We ran GGA-PBEsol on CuSn$_2$ (C2/m) (lattice fixed to that of AgSn$_2$) and found that its λ is 1.178 and its average distance an electron travels between collisions at 300 K is 4.212 nm.
We ran GGA-PBEsol on NbWSiP (Imm2) (remark: doubtful) and found that its λ is 0.078 and its average distance an electron travels between collisions at 300 K is 30.29 nm.
When CaZn2 (Fd-3m) is calculated with r²SCAN, the λ is 0.489 and the average distance an electron travels between collisions at 300 K is 7.064 nm.
When HfV$_3$N$_4$ (Pmm2) is calculated with r²SCAN, the λ is 0.702 and the average distance an electron travels between collisions at 300 K is 2.031 nm.
We ran GGA-PBEsol on Zr4CO3 (P2/m) (on the lattice of Zr4CN3) and found that its λ is 0.530 and its average distance an electron travels between collisions at 300 K is 4.568 nm.
We ran r²SCAN on Zr$_6$C$_3$N$_2$ (C2/m) and found that its λ is 0.362 and its average distance an electron travels between collisions at 300 K is 7.907 nm.
When YNiAg (Cmcm) is calculated with r²SCAN, the λ is 0.295 and the average distance an electron travels between collisions at 300 K is 7.548 nm.
We ran GGA-PBEsol on InCu$_4$Sn (F$\bar{4}$3m) (lattice fixed to that of AgCu$_4$Sn) and found that its λ is 0.231 and its average distance an electron travels between collisions at 300 K is 19.47 nm.
When TaMoZn4 (F-43m) (on the lattice of ZrMoZn4) is calculated with GGA-PBEsol, the λ is 0.397 and the average distance an electron travels between collisions at 300 K is 4.256 nm.
When VWGe$_2$Si$_2$ (C2/m) (lattice fixed to that of TaWGe$_2$Si$_2$) is calculated with r²SCAN, the λ is 0.253 and the average distance an electron travels between collisions at 300 K is 8.292 nm.
When BaSr$_2$Mg (Fm$\bar{3}$m) is calculated with r²SCAN (remark: doubtful: two programs disagree under PBEsol), the λ is 0.224.
We ran GGA-PBEsol on V (vanadium) (Im$\bar{3}$m) and found that its λ is 1.581 and its average distance an electron travels between collisions at 300 K is 1.595 nm. In the lab, it shows an electron–phonon coupling constant of 0.6 (bcc).
When TiNiSi$_4$ (P4/mmm) (under biaxial strain of +1.6% in the (100) plane, other dimensions fixed) is calculated with GGA-PBEsol, the λ is 0.262 and the average distance an electron travels between collisions at 300 K is 10.29 nm.
When Ta$_3$Pd (Pm$\bar{3}$n) is calculated with r²SCAN, the λ is 1.130 and the average distance an electron travels between collisions at 300 K is 2.110 nm.
We ran GGA-PBEsol on AlCu (Cm) and found that its λ is 0.226 and its average distance an electron travels between collisions at 300 K is 19.28 nm.
When NbVN$_2$ (Pmc2$_1$) is calculated with GGA-PBEsol (remark: doubtful), the λ is 0.097 and the average distance an electron travels between collisions at 300 K is 19.84 nm.